Simulation summary

With r²SCAN, we obtain for ordered Ba0.5Ca1.5La3Sc2Mg3Ge5H3 (P4mm, No. 99) a density of 4.67 g/cm³, an energy above competing phases of 33 meV/atom, a cohesive energy of 3.84 eV/atom and a states at Fermi level of 0.19 per eV per atom.
With r²SCAN, we obtain for SmNi4In (F-43m) a density of 9.52 g/cm³, an energy above competing phases of 0 meV/atom and a states at Fermi level of 0.64 per eV per atom.